r2SCAN run on RuAl [Pm-3m], substitutional Sc on the Ru sublattice at an anti-phase boundary on (110), shift vector 1/2[1-11], laterally offset from the ideal fault structure (remark: not checked against measurements) finished: segregation energy at the site closest to the fault plane (negative = bound) = 0.104 eV, ΔE_seg (most favorable site near the fault, negative = segregation favored) = -0.021 eV
r²SCAN+rVV10 run on wurtzite Al₀.₇₅Sc₀.₂₅N alloyed with Y at 4.17% of the cation sites, zero pressure, single Al₃₄Sc₁₂Y₂N₄₈ SQS realization, uniform (no nucleation or domain walls) switching through the layered hexagonal structure finished: volume per cation at the transition state = 21.89 Å³, axial ratio c/a at the transition state = 1.274, theoretical electronic band gap (at the transition state) = 2.2 eV
ωB97X-D3(BJ) run on exit-channel complex of the gas-phase CH₃CH₂SH + SiF(OSiH₃)₃ → HF + Si(OSiH₃)₃(SCH₂CH₃) reaction, singlet; second reactant: a molecular model of a fluoride; surface modeled: silica finished: H-S internuclear distance for the bond broken in going from reactants to products = 2.10 angstrom, Mayer bond order (MBO) of the H–S bond cleaved during the reaction = 0.15, Si-F internuclear distance for the bond broken in going from reactants to products = 3.31 angstrom, Mayer bond order (MBO) of the Si–F bond cleaved during the reaction = 0.06, H-F bond distance (bond that forms during the reaction) = 0.96 angstrom, Mayer bond order of the H–F bond formed in the reaction = 0.86
rev-vdW-DF2 run on surface reaction CH₂CCH_ads → CHCCH_ads + H_ads on single-crystal Mo(321) (remark: this method missed its lab check) finished: Ea from the adsorbed reactant = 0.58 eV
r²SCAN+rVV10 run on AlN:Hf with compensating cation vacancies, layered hexagonal with the layers fixed flat, cation-site fractions 18.8% Hf and 6.25% vacant, 0 GPa, Al₃₆Hf₉N₄₈ quasirandom supercell, single configuration (remark: not checked against measurements) finished: total energy relative to the wurtzite structure = 88.9 meV per formula unit
LAK ΔSCF on r²SCAN geometries run on amorphous oxide with a metal composition of In:Ga:Zn = 4:2:3, Ga atom (with a share of the trapped electrons; neighbours O at 1.87, 1.94, 1.97 and 2.32 Å; nearest metal In at 2.78 Å; 1.45 Å from the defect) at an O vacancy (charge 0; the missing O was bonded to 2 In and 1 Ga; nearest metals Ga at 1.4 Å, In at 1.8 Å, In at 2.3 Å, Zn at 2.7 Å and Zn at 3.4 Å) (remark: not checked against measurements; a learned potential made the glass) finished: Ga 2p chemical shift in binding energy, referenced to the average of all Ga sites in the defect-free film = -0.44 eV
HSE06 on r²SCAN geometries run on amorphous oxide with a metal composition of In:Ga:Zn = 2:1:1, O atom (bonded to 1 Ga and 2 Zn; to 1 In, 1 Ga and 2 Zn without the defect; 3.62 Å from the defect) at an O vacancy holding one H (charge +1; as H on metal; the missing O was bonded to 2 In and 1 Ga; nearest metals In at 2.1 Å, In at 2.4 Å, Zn at 2.6 Å, Ga at 2.7 Å and Zn at 3.1 Å) (remark: such values missed their lab check; a learned potential made the glass) finished: ¹⁷O quadrupole coupling constant (C_Q) = -4.02 MHz
transition-state theory on optB88-vdW//r²SCAN+rVV10 run on bare TiN(100), reaction MoCl5 → MoCl4* + Cl* at a full inhibitor layer of aniline (bound by aniline → C6H6N* + ½ H2; 4.5 per nm²), less one molecule per cell,, 1.78 nm² cell, gas at 10 Pa (remark: not checked against measurements; from a constrained structure, not a true saddle; the adsorbed precursor is ionized, so this holds only at about one per cell; the top may be a constrained point on the way into the layer; with estimated vibrations) finished: Arrhenius activation energy of the reaction from the adsorbed state at 400 °C = 0.25 eV, log10 k_fwd (k_fwd in s⁻¹, adsorbed reactant) at 400 °C = 10.3
harmonic transition-state theory on optB88-vdW//rev-vdW-DF2 run on the reaction TiCl4* + SiI3* → TiCl3* + SiClI3* on Si-terminated C49-TiSi2(021) (axes a < c < b) (remark: the same calculation in rev-vdW-DF2 missed its lab check on barriers; the surface itself rearranges; an adsorbate has partly split; close to its periodic image, so may depend on the cell's size; DFT didn't follow the whole path) finished: log10 of the forward rate coefficient in s⁻¹ per surface site at 200 °C, for unit coverages of the reactants = 8.4, log10 of the forward rate coefficient in s⁻¹ per surface site at 300 °C, for unit coverages of the reactants = 9.0, log10 of the forward rate coefficient in s⁻¹ per surface site at 400 °C, for unit coverages of the reactants = 9.4
ωB97M-V//r²SCAN+rVV10 run on amorphous SiO2 with 4.1 OH per nm², reaction O-H* + Ru(EtCp)2 → O-Ru(EtCp)* + EtCpH (Ru(EtCp)2 = bis(ethylcyclopentadienyl)ruthenium) at a full inhibitor layer of tris(dimethylamino)(methyl)silane (bound by SiMe(NMe2)3 + H* → SiC5H15N2* + C2H7N; 1.4 per nm²), 1.45 nm² cell (remark: not checked against measurements; one patch of a glass that a learned potential made; the slab has a lower form) finished: transition-state energy referenced to the reactants at infinite separation = 1.69 eV, surface reaction barrier starting from the adsorbed state = 2.71 eV, reaction energy from the separated reactants to the adsorbed products = 0.63 eV, energy of the separated products relative to the separated reactants = 2.25 eV
HSE06 on r²SCAN geometries run on amorphous oxide with a metal composition of In:Ga:Zn = 2:2:1, O atom (bonded to 1 In, 1 Ga and 1 Zn; 3.87 Å from the defect) at interstitial H (charge +1; as a hydroxyl; nearest metals Zn at 2.4 Å, Zn at 2.4 Å, In at 2.7 Å, In at 3.4 Å and Ga at 3.5 Å) (remark: such values missed their lab check; a learned potential made the glass) finished: ¹⁷O quadrupole coupling constant (C_Q) = 6.02 MHz
harmonic transition-state theory on RPBE//rev-vdW-DF2 run on surface reaction CH₃C(C)OH_ads → CH₂C(C)OH_ads + H_ads on single-crystal Ir(211) finished: log10 k_fwd (s⁻¹) at 200 °C = 3.3, log10 k_fwd (s⁻¹) at 300 °C = 4.9, log10 k_fwd (s⁻¹) at 400 °C = 5.9, log₁₀(k_−1/s⁻¹), reverse step, per site with θ = 1 for each reacting adsorbate, T = 300 °C = 4.2
HSE06 on r²SCAN+rVV10 geometries run on Ca-doped antipolar orthorhombic Pbca ZrO₂ with 3.12% Ca on the cation sites and 1.56% charge-compensating O vacancies on the O sites, film constrained in plane to the (001) net of the polar phase, biaxially strained by 0%, own lowest-energy orientation, alloy modeled by one Zr₃₁CaO₆₃ SQS (remark: not checked against measurements) finished: highest occupied energy level vs. that of the ferroelectric Pca2_1 film, aligned on the anions = -0.10 eV, conduction band minimum relative to that of the polar Pca21 film (aligned at the anions) = 0.07 eV
RPBE on r²SCAN+rVV10 geometries run on ferroelectric o-phase (Pca21) Hf₀.₅Zr₀.₅O₂ (001) layer between two grounded W (110) contacts, 8 cation planes thick, ordered alloy, bcc W strained to fit the film, abrupt single-domain model, polarization counted from cubic fluorite, with La in place of all the outermost cations and 1/2 O removed for each outermost cation at its top interface, at the bottom electrode (remark: the same calculation in r2SCAN+rVV10 missed its lab check; includes any change in the interface's bonding) finished: change in the interfacial barrier EC − EF on ferroelectric switching (P away from minus toward the electrode) = -0.39 eV
r²SCAN with spin–orbit coupling run on CrB-type HfAl, crystal structure from r2SCAN, cell edges a, c, b in order of increasing length finished: areal ballistic conductance for transport normal to the (111) plane = 0.725 ×10¹⁵ S/m²
PBEsol run on wurtzite AlN co-doped with Mg (25% of cation sites) and Ta (12.5% of cation sites), no applied stress, one SQS realization with cell contents Al₃₀Mg₁₂Ta₆N₄₈, uniformly poled (one domain) (remark: not checked against measurements) finished: stiffness coefficient C11 = 286 GPa, stiffness coefficient C12 = 126 GPa, stiffness coefficient C13 = 110 GPa, stiffness coefficient C33 = 210 GPa, stiffness coefficient C44 = 86 GPa
PBE0-D3(BJ) run on gaseous Si(OH) finished: dipole moment = 1.44 D, energy of the highest occupied molecular orbital = -4.70 eV, theoretical HOMO-LUMO separation = 2.49 eV, E_ZPE = 33.0 kJ mol⁻¹, S⦵(298 K) = 239 J/(mol K), wavenumber of the strongest IR-active mode in the harmonic approximation = 764 cm⁻¹
r²SCAN+rVV10//rev-vdW-DF2 run on conversion of adsorbed CH₃C(CH)(CH₃)NH₂ and adsorbed oxygen into adsorbed CH₃C(C)(CH₃)NH₂ and adsorbed OH on Ru(0001) (remark: the same calculation in rev-vdW-DF2 missed its lab check) finished: reaction barrier referenced to the separately adsorbed reactants = 1.48 eV
DD-RSH-CAM run on wurtzite ZnO [P63mc], Co on Zn's site (remark: a charge may not be stable; this method missed its lab check) finished: q_max (stable charge states) = 3 e
B2GP-PLYP-D3(BJ)//ωB97X-D3(BJ) run on gas-phase reaction e + SnF₄(CO) → SnF₃(CO) + F⁺ + 2e (remark: not checked against measurements) finished: 0 K thermochemical threshold energy = 22.00 eV
r²SCAN+rVV10 run on clean W(110) surface after uptake of 21.2 O atoms/nm², 0.85 nm² supercell (remark: a rebuilt layer, which a real surface needn't reach; this coverage is unstable against its neighbours, or a lower structure was missed) finished: mean Bader charge of added O bonded to 3 W = -1.10 e, average O–W bond length of added O bonded to 3 W = 2.037 angstrom
ωB97M-V//ωB97X-D3(BJ) run on InF(OH)₂⁺ → InF(OH)⁺ + OH (gas phase) (remark: not checked against measurements) finished: energy change on dissociation at 0 K = 1.10 eV
PBE0-D3(BJ)//ωB97X-D3(BJ) run on the gas-phase ion-pair formation e⁻ + B(O)H → BO⁻ + H⁺ + e⁻ (remark: not checked against measurements) finished: 0 K thermochemical threshold energy = 15.86 eV
PBEsol on HSE06 geometries run on InGaZnO₄ [P2/m], V_{Zn}–Mg_{Zn} center, Ga and Zn ordered in rows, charge -1, spin 1/2, about C1 symmetry, nucleus: Ga with 5 O at 1.87 to 2.15 Å, 1.89 Å from the atom with the most spin (remark: this charge is never the stable one; the isotropic part lacks core polarization) finished: Fermi contact term for ⁶⁹Ga = -82.8 MHz, ⁶⁹Ga anisotropic hyperfine parameter b (A∥ = a + 2b) = -1.07 MHz